Calculated properties

[r2SCAN meta-GGA] AgO in Cccm: formation enthalpy = -0.13 eV/atom [measured: AgO (P21/c): formation enthalpy = -0.063 eV/atom (single crystal, 298 K)]